Compound; Symmetry; Theory; Result
WFeLi2O6; P1, #1; r2SCAN+U; "electron mass 20° off the c-axis 0.83 mₑ; effective mass mn* for electrons 20° away from the a axis 1.8 mₑ"
WCr2MnO8; Cmmm, #65; r2SCAN+U; "c-axis electron effective mass 0.74 mₑ; me* along b 2.1 mₑ; electron mass parallel to the a-axis 5.0 mₑ"
InK3Cl4; Cmmm, #65; r2SCAN+rVV10; "c-axis electron effective mass 0.51 mₑ; electron mass parallel to the a-axis 0.77 mₑ; me* along b 1.3 mₑ"
Cs8As2Te; Immm, #71; r2SCAN+rVV10; "me* along b 0.33 mₑ; electron mass parallel to the a-axis 0.40 mₑ; c-axis electron effective mass 0.43 mₑ"
InTbCaBr6; P-31c, #163; r2SCAN+rVV10; "me* in the ab plane 1.4 mₑ; c-axis electron effective mass 0.94 mₑ"
Mg2K6O5; C2/m, #12; DFT-r2SCAN; "electron effective mass me* at 8° to [101] 0.42 mₑ; electron effective mass me* at 9° to [10−1] 0.47 mₑ; me* along b 0.50 mₑ"
Mg(HSeO3)2·4H2O; C2/c, #15; r2SCAN+rVV10; "electron effective mass at 7° from the normal to the bc plane 1.8 mₑ; me* along b 5.1 mₑ; electron mass 7° off the c-axis 21 mₑ"
BaMgCdCl6; P-31c; r2SCAN+rVV10; "me* in the ab plane 0.54 mₑ; c-axis electron effective mass 0.67 mₑ"
YRbS2; R-3m, #166; r2SCAN+rVV10; "me* in the ab plane 0.51 mₑ; c-axis electron effective mass 0.69 mₑ"
Hf3TeCl7; Cm, #8; r2SCAN+rVV10; "effective mass mn* for electrons 4° away from the a axis 1.6 mₑ; me* along b 2.4 mₑ; electron mass 4° off the ab-plane normal 5.3 mₑ"
cesium selenide; Fdd2, #43; r2SCAN+rVV10; "c-axis electron effective mass 0.32 mₑ; me* along b 0.32 mₑ; electron mass parallel to the a-axis 0.34 mₑ"
YSr2SbO6; R-3, #148; DFT-r2SCAN; "me* in the ab plane 0.45 mₑ; c-axis electron effective mass 0.42 mₑ"
SrLiSeI; R-3m, #166; r2SCAN+rVV10; "me* in the ab plane 0.47 mₑ; c-axis electron effective mass 1.4 mₑ"
KAlSe2O8; P-3, #147; DFT-r2SCAN; "me* in the ab plane 0.60 mₑ; c-axis electron effective mass 0.75 mₑ"
InBiSe3; Pnma, #62; r2SCAN+rVV10; "me* along b 0.21 mₑ; c-axis electron effective mass 0.43 mₑ; electron mass parallel to the a-axis 1.9 mₑ"
Nb2FeBa3O9; C2/m, #12; r2SCAN+U; "me* along b 0.83 mₑ; electron effective mass me* at 8° to [101] 0.95 mₑ; electron mass 27° off the c-axis 1.5 mₑ"
zirconium diselenide; P6_3mc, #186; r2SCAN+rVV10; "me* in the ab plane 0.42 mₑ; c-axis electron effective mass 34 mₑ"
CuTc2O8; P-1; r2SCAN+rVV10; "effective mass mn* for electrons 2° away from the a axis 4.3 mₑ; electron mass 2° off the c-axis 47 mₑ"
FeGeF6; P-1, #2; r2SCAN+U; "electron mass 13° off the ab-plane normal 0.56 mₑ; electron effective mass me* at 6° to [1−10] 0.62 mₑ; electron effective mass me* at 13° to [110] 0.67 mₑ"
PdKF4; Cmcm, #63; DFT-r2SCAN; "c-axis electron effective mass 0.68 mₑ; electron mass parallel to the a-axis 1.0 mₑ"
PdHgCl6; P-31c, #163; r2SCAN+rVV10; "me* in the ab plane 9.9 mₑ; c-axis electron effective mass 3.9 mₑ"
SnMnF6; P312, #149; r2SCAN+U; "me* in the ab plane 0.62 mₑ; c-axis electron effective mass 0.58 mₑ"
ZnBiCsTe3; Cmcm, #63; r2SCAN+rVV10; "c-axis electron effective mass 0.045 mₑ; electron mass parallel to the a-axis 0.81 mₑ"
Cu2KCs3P2; Pm, #6; r2SCAN+rVV10; "me* along b 0.32 mₑ; me* along [101] 0.44 mₑ; electron effective mass me* at 6° to [10−1] 0.54 mₑ"
Ca2NpTcN5; Cmc21; DFT-r2SCAN; "electron mass parallel to the a-axis 1.2 mₑ; me* along b 1.4 mₑ; c-axis electron effective mass 30 mₑ"
C15H14INO; P2_1, #4; r2SCAN+rVV10; "me* along b 4.0 mₑ; electron effective mass at 2° from the normal to the bc plane 7.0 mₑ; electron mass 2° off the c-axis 18 mₑ"
Sr2GeSb2; P21/c; r2SCAN+rVV10; "electron mass 9° off the c-axis 0.21 mₑ; me* along b 0.64 mₑ; electron effective mass at 9° from the normal to the bc plane 1.3 mₑ"
RbB3N2H12; P2_1/c, #14; DFT-r2SCAN; "me* along b 1.5 mₑ; effective mass mn* for electrons 6° away from the a axis 1.5 mₑ; electron mass 6° off the ab-plane normal 4.4 mₑ"
Rb3BrClF; P2_1/m, #11; r2SCAN+rVV10; "electron effective mass me* at 4° to [101] 0.42 mₑ; electron effective mass perpendicular to that direction 0.43 mₑ"
ScCeRb2S4; P2/m, #10; r2SCAN+rVV10; "me* along b 0.63 mₑ; electron effective mass at 3° from the normal to the bc plane 0.79 mₑ; electron mass 3° off the c-axis 1.0 mₑ"
PtTl2Na2O6; C2/m, #12; DFT-r2SCAN; "electron mass 13° off the ab-plane normal 0.53 mₑ; effective mass mn* for electrons 13° away from the a axis 0.58 mₑ; me* along b 0.61 mₑ"
MnSr2O3F; P4/nmm, #129; r2SCAN+U; me* in the ab plane 0.89 mₑ